* Al1 In2 N8 Sc3 Y2 (space group Pmm2): r2SCANh (remark: doubtful: it includes the strain energy of another functional's geometry) energy of mixing from Y2Sc3In3N8 and Y2Sc3Al3N8 in the Pmm2 structure 5.837 meV/atom